crystal; space group; system; method; remark; result
H-precovered AlN(000-1); -; "reaction Ga(CH3)3(g) + H* → Ga(CH3)2* + CH4(g) (exchange with a surface group; the molecule's C atom bonds to the surface group's H atom, and the rest of the molecule stays on the surface) at a surface N atom, H on three top atoms in four, 1.00 nm² cell"; RPBE//r2SCAN+rVV10; not checked against measurements; "activation barrier relative to the adsorbed state 1.33 eV; transition state energy with respect to the isolated reactants 0.94 eV; reverse barrier from the adsorbed products 0.92 eV"
tetragonal Y:ZrO2 (space group P42/nmc) with 12.5% Y on the cation sublattice, 3.12% compensating vacancies on the O sublattice and sequential dopant filling of adjacent cation layers perpendicular to the polar phase's c axis; -; stress-free, Zr28Y4O62 cell; LDA; -; "smallest pseudocubic lattice constant 5.078 angstrom; intermediate pseudocubic lattice parameter 5.078 angstrom; longest cell edge in the pseudocubic setting 5.088 angstrom"
surface reaction Al(CH3)2(ads) + WBr5(ads) → Al(CH3)2Br(ads) + WBr4(ads) on W(110); -; -; harmonic transition-state theory on RPBE//rev-vdW-DF2; "close to its periodic image, so may depend on the cell's size; only an estimate, as no saddle converged; a reactant or product has no intact minimum"; "log10 of the forward rate constant in s⁻¹ at 200 °C, per site at unit coverages 10.1; log10 of the forward rate constant in s⁻¹ at 300 °C, per site at unit coverages 10.3; log10 of the forward rate constant in s⁻¹ at 400 °C, per site at unit coverages 10.5"
Al(CH3CH(CH2)CH3)2(EtCp) adsorbed on Al/Ir-terminated IrAl(110); -; -; detailed balance with unit sticking on r2SCAN+rVV10//rev-vdW-DF2; the same calculation in rev-vdW-DF2 missed its lab check on binding energies; "desorption rate constant at 200 °C, log10(k/s⁻¹) -20.6; desorption rate constant at 300 °C, log10(k/s⁻¹) -13.2; desorption rate constant at 400 °C, log10(k/s⁻¹) -8.1"
a-InGaZnO4 (low density, 5.53 g/cc); -; O atom (neighbours Ga at 1.77 Å (which has 4 O), Zn at 1.91 Å (4 O), Zn at 1.94 Å (5 O)), defect-free, quenched sample 2, 1 eV broadening, energy scale calibrated to ZnO's measured peak; r2SCAN with half a core hole; "not checked against measurements; a learned potential made the glass"; σ_peak of the O K-edge absorption (single peak) 1.27 Mb
Cu in place of one Rh atom 4.3 Å below the Rh(111) surface; -; -; RPBE on rescaled rev-vdW-DF2 geometries; the same calculation in rev-vdW-DF2 missed its lab check on pure metals; Cu-for-Rh substitution energy vs. solid copper and rhodium 0.46 eV
cleavage of the MoCl–CO bond in gas-phase MoCl(CO); -; -; B2GP-PLYP-D3(BJ)//ωB97X-D3(BJ); not checked against measurements; BDE(0 K) 1.48 eV
aqueous cleavage of the B-N bond of B(OH)2-NHB(NH2)2 (a cluster model of boron nitride) by OH⁻; -; 3 further explicit waters, etchant at 1 mol/L, associative path; ωB97M-V/SMD//B3LYP-D4; this method missed its lab check; "ΔG‡ at 25 °C (maximum rise in G from the reactants or any prior minimum) 62.3 kJ/mol; log10 of the Eyring rate constant per bond (s⁻¹) at 25 °C and 1 M etchant 1.9; log10 of the dilute-limit bimolecular TST rate constant per bond in M⁻¹ s⁻¹ at 25 °C 1.9"
a-SiO2 slab carrying 1.4 free OH per nm² of surface; -; "etch step (*O)SiF3 + HF(g) → *OH + SiF4(g) (HF breaking the last Si-O back bond, with a neighbouring group of the surface as the proton's relay; once the site has reacted with 2 HF), at the Si that starts bonded to F at 1.56, F at 1.57, F at 1.58 and O at 1.59 Å, whose 1.59 Å bond breaks, 1.45 nm² cell"; transition-state theory on RPBE//r2SCAN+rVV10; "r2SCAN+rVV10 missed its lab check on barriers; a lower path may exist; one patch of a glass that a learned potential made; one site of one small amorphous model; the surface is metastable, as it has a lower form"; "log base 10 of the number of barrier crossings per second per open site from the gas at 25 °C and 1 Torr -27.8; log base 10 of the number of barrier crossings per second per open site from the gas at 250 °C and 1 Torr -14.9; log base 10 of the number of barrier crossings per second per open site from the gas at 600 °C and 1 Torr -8.0; log10 of the elementary-step rate constant in s⁻¹ from the adsorbed state at T = 25 °C -20.7"
gaseous SnCl2(OSiMe3); -; name: dichloro(trimethylsiloxo)tin; ωB97M-V//ωB97X-D3(BJ); not checked against measurements; adiabatic IP (cation undergoes rearrangement) 6.69 eV
anatase SnO2; -; stress-free, space group I41/amd, the ideal anatase cell's axes a ≤ b, single domain at 0 K and fixed strain; PBEsol; the same calculation in r2SCAN+rVV10 missed its lab check; "static relative permittivity along the a axis 10.3; total (electronic + ionic) dielectric constant along b 10.3; static relative permittivity along the c axis 8.61"
clean Ru(0001); -; inhibitor layer of C6H6 (bound by C6H6 → C6H6*), 1.57 nm² cell, 0.6 molecules per nm²; r2SCAN+rVV10; -; Φ 4.46 eV
CH3CHCH2 on Ir(111); -; -; rev-vdW-DF2; -; "nearest surface Ir distance from adsorbate C 2.14 angstrom; longest C-H bond length in the adsorbate 1.11 angstrom; length of the longest C-C bond within the adsorbed species 1.52 angstrom"
iPrOH adsorbed on bare Co(0001); -; coverage 1.19 per nm², intact; rev-vdW-DF2; -; minimum O-Co distance between adsorbate O and surface Co 2.16 angstrom
gaseous AlHBr; -; name: bromohydridoaluminium; binary-encounter-Bethe (BEB) theory on Hartree-Fock orbitals with an ωB97M-V threshold; not checked against measurements; "total EI cross section (10 eV) 0.365 Å²; total EI cross section (12 eV) 0.834 Å²; total EI cross section (15 eV) 2.29 Å²; total EI cross section (20 eV) 4.48 Å²; total EI cross section (30 eV) 6.79 Å²; total EI cross section (50 eV) 8.01 Å²"
fluorinated α-Al2O3(0001) (15.3 bridging F nm⁻²) after exchange of 1.5 O nm⁻² for 2 F apiece; -; reaction O(surface) + 2 HF(g) → 2 F(surface) + H2O(g), 1.37 nm² cell; r2SCAN+rVV10; "not checked against measurements; a rebuilt layer, which a real surface needn't reach"; "ΔEr averaged over coverage from 0 to this value -0.17 eV; coverage-averaged reaction energy, 0.7 nm⁻² → this coverage -0.20 eV"
Pca2₁ Hf0.5Zr0.5O2 with 6.25% Y on cation sites, compensated by vacancies on 1.56% of O sites; -; (111) film at -3% biaxial strain, one quasi-random Hf15Zr15Y2O63 cell, uniform polarization reversal through the tetragonal structure; PBEsol; not checked against measurements; "barrier height for polarization switching 31.5 meV per formula unit; end-point energy difference of the switching path (final minus initial) at fixed dopant arrangement 18.8 meV per formula unit; switched charge density along c divided by two (Ps) 52.3 μC/cm2"
cyclo[CH(Si)CHCHCHCH] adsorbed on Mo/Si-terminated tetragonal MoSi2(110); -; -; rev-vdW-DF2; -; "Bader net charge Q_ads -0.19 e; ΔΦ upon adsorption (1 adsorbate per 1.25 nm²) -0.41 eV; maximum harmonic vibrational wavenumber of the adsorbate 3133 cm^-1"
an isolated pair of neutral O and Cs atoms; -; lowest electronic state found, spin-unrestricted; scalar-relativistic r2SCAN; -; "expectation value of S² at a separation of 0.5 Å 0.76; expectation value of S² at a separation of 0.6 Å 0.75; expectation value of S² at a separation of 0.7 Å 0.75; expectation value of S² at a separation of 0.8 Å 0.75; expectation value of S² at a separation of 0.9 Å 0.75; expectation value of S² at a separation of 1 Å 0.75"
interstitial Ga in amorphous Al2O3; -; charge +3, Fermi level at mid-gap, mean over cells' lowest sites; PBEsol on r2SCAN geometries; "not checked against measurements; a learned potential made the glass"; "E_sol (ref. bulk Ga) 1.33 eV; solution energy with a gas-phase Ga atom as reference -1.73 eV"
gas-phase dissociative electron attachment e⁻ + ZnEt(vinyl) → ZnEt⁻ + C2H3; -; -; ωB97M-V//ωB97X-D3(BJ); not checked against measurements; thermodynamic threshold (T = 0 K) 2.64 eV
amorphous In-Ga mixed oxide with a molar In-to-Ga ratio of 3:1; -; "O atom (bonded to 4 In; to 3 In without the defect; 3.60 Å from the defect) at interstitial H (charge +1; as a hydroxyl; nearest metals In at 2.7 Å, In at 2.8 Å, In at 2.8 Å, In at 3.0 Å and In at 3.0 Å)"; LAK on r2SCAN geometries; "such values missed their lab check; a learned potential made the glass; includes a lasting rearrangement of the glass"; oxygen-17 quadrupolar coupling C_Q 3.37 MHz
monoclinic HfO2; P21/c; Li on Hf's site, net spin 3 μB at charge +2 and 2 μB at charge +1; HSE06; "the same atoms are lower as another defect; the spin is unsure; from an extrapolated curve; such values missed their lab check"; "energy released on relaxing charge state +2 from the equilibrium geometry of charge state +1 to its own 1.02 eV; Huang-Rhys parameter for charge state +2, from the relaxed geometry of charge state +1 32"
Ru adatom on the Al-terminated (100) surface of CsCl-type RuAl; -; ideal cut, lowest-energy termination; r2SCAN; "not checked against measurements; uses lower magnetic states in which it wasn't relaxed"; effective formation energy at 300 °C relative to the stoichiometric bulk crystal 1.84 eV
bare monoclinic ZrO2(-111); -; "surface O atom (bonded to 3 Zr, and to W of the adsorbate; 0.5 Å below the adsorbate-free surface's top heavy atom) beside reacted WF6 (split into F5W (on O and Zr) and F (on Zr)), coverage 0.75 per nm²"; r2SCAN+rVV10; other products may be lower; "minimum bond distance r_min(O–Zr) 2.25 angstrom; longest O-Zr bond distance 2.65 angstrom; oxygen–tungsten bond distance to the adsorbate 1.95 angstrom"
LaSi2; I4_1/amd; off-center Cl_Si; PBEsol + defect scattering theory; not checked against measurements; direction-averaged residual resistivity per atomic percent in the dilute limit 26.0 μΩ cm per at.%
amorphous In-Ga-Zn oxide (In:Ga:Zn = 2:1:2); -; "In atom (bonded to 6 O; 3.41 Å from the defect) at interstitial H (charge +1; as a hydroxyl; nearest metals Ga at 2.3 Å, Zn at 2.5 Å, In at 2.5 Å, Ga at 2.6 Å and Zn at 2.9 Å)"; r2SCAN; "such values missed their lab check, which had only other elements; a learned potential made the glass"; "¹¹⁵In C_Q 337 MHz; quadrupole asymmetry parameter η 0.85"
β-Ga2O3; C2/m; F on O's site, on the 4i site with 3 Ga neighbours at a mean 1.91 Å; r2SCAN; -; "d_min(F–Ga), q = +1 1.94 angstrom; off-center displacement of F (charge state +1) 0.11 angstrom"
the gas-phase dissociative ionization e⁻ + Ni(CO)3(NH3) → Ni(CO)3 + NH3⁺ + 2 e⁻; -; -; ωB97M-V//ωB97X-D3(BJ); not checked against measurements; thermodynamic threshold (T = 0 K) 10.66 eV
SiGe (F-43m) with Sb on 6.25% of the Ge sites (1.5×10²¹ cm⁻³); -; ordered alloy, periodic array of neutral dopants, at the undoped r2SCAN lattice; r2SCAN; "not checked against measurements; rough, as the carriers share unlike valleys"; "mean lattice strain Δa/a on cell relaxation 0.418 %; relative change in lattice parameter per unit dopant concentration 2.85 Å^3; calculated strain-induced band-gap shift (dopant lattice strain only) 0.019 eV"
Al4Ca; I4/mmm; chlorine dopant on a calcium site; RPBE; not checked against measurements; "relative formation energy of Cl (most stable site = 0) under extreme Al-rich conditions, at which a native defect forms at no energy cost 0.00 eV; relative formation energy of Cl (most stable site = 0) under extreme Ca-rich conditions, at which a native defect forms at no energy cost 2.59 eV; relative formation energy of Cl (most stable site = 0) at chemical potentials midway between the two limits 0.99 eV"
amorphous mixed oxide of indium, gallium and zinc in the atomic proportions 2:1:1; -; "O atom (neighbours Ga at 1.92 Å (which has 3 O), In at 2.15 Å (5 O), In at 2.23 Å (6 O), In at 2.39 Å (6 O); 3.2 Å from the defect) at an O vacancy (charge 0; the missing O was bonded to 1 In, 1 Ga and 1 Zn; nearest metals Ga at 1.5 Å, In at 1.9 Å, Zn at 2.5 Å, Ga at 3.4 Å and Zn at 3.5 Å)"; LAK on r2SCAN geometries; "such values missed their lab check; a learned potential made the glass"; "oxygen-17 quadrupolar coupling C_Q 1.63 MHz; quadrupole asymmetry parameter η 0.46"